DFT results

With HSE12s, we obtain for a (10-11) surface slab of HfB$_{2}$ (hafnium diboride) (approximately 15 Å thick, with Zr on the outermost Hf sites) a work function Φ of 4.1 eV.
Calculations on Mo3Al2C (P4132) with LDA yield an electronic DOS in a window of about ±0.4 eV centered on the Fermi energy of 0.679 states/eV per atom.
With HSE06, we obtain for ZrMoO$_{4}$(110) (No. 141) (3.5 Å slab) an electron affinity (EA) of 2.4 eV.
With r2SCAN, we obtain for InSe (indium monoselenide) (No. 59) a unit-cell edge length a of 4.113 angstrom, a unit-cell edge length b of 14.78 angstrom and a unit cell dimension c of 5.538 angstrom.
Calculations on the (001) surface of Tl2ReCl2Br4 (C2/m) (5.9 Å film) with r2SCAN (remark: not the ground state) yield an electron affinity (EA) of 4.6 eV.
With HSE06, we obtain for TiIn$_{3}$ (No. 139) (remark: doubtful: it includes the strain energy of another functional's geometry) a formation energy of -0.1 eV per atom.
With BLYP, we obtain for Sn$_\text{As}$ in scheelite-type lanthanum arsenate (1 of 4 replaced) a total magnetic moment per cell of 1 μ_B and a largest local magnetic moment (spin contribution) of 0.130 μ_B.
Calculations on Mn$_\text{Ti}$ (next to 1 Rh, 1 Ta and 9 Ti) in Ti$_{8}$Ta$_{2}$Rh (No. 2) (1 of 24 replaced) with PET-OMat-S (machine-learned potential) yield a substitutional energy of -0.2 eV.